{"formula": "clean Si(001)-(2×1) surface", "case": "band of the umbrella of SiH3 bonded to C (mixed with the antisymmetric deformation of SiH3 bonded to C; one mode per cell) at the reacting site after the step SiH4(g) → SiH3* + H* (at the two atoms of one dimer (bare Si and bare C)), 2.4 nm² per periodic cell", "xc": "r²SCAN+rVV10", "remark": "not checked against measurements; this method's intensities are noisy on Si and Ge, and weak ones by twofold or more; the structure has an imaginary mode, so may not be a minimum; the product may have lower forms", "IR intensity per cell from the dynamic dipole normal to the surface [km/mol]": 26}
{"formula": "amorphous SiO2 with a surface OH density of 4.1 nm⁻²", "case": "band of the antisymmetric deformation of CH3 bonded to Si (6 modes per cell) at the reacting site after the step O-H* + SiMe3(OEt) → O-SiMe3* + EtOH, 1.5 nm² per periodic cell", "xc": "r²SCAN+rVV10", "remark": "not checked against measurements; one small patch, and a learned potential made the glass; the product may have lower forms", "IR intensity per cell from the dynamic dipole normal to the surface [km/mol]": 7.2}